Simulation summary

We ran r2SCAN+rVV10 on the etch step (*Ge)2(*SiH)GeH + HF(g) + H2O(g) → (*Ge)2(*SiH)GeF + H2(g) + H2O(g) (HF replacing H, with H2O as the proton's relay) on Si0.5Ge0.5(100) (2×1) reconstruction with one H on each atom of the dimers (1.22 nm² surface cell) (remark: one random arrangement of the alloy) and found that its length of the newly formed Ge-F bond in the product is 1.76 Å.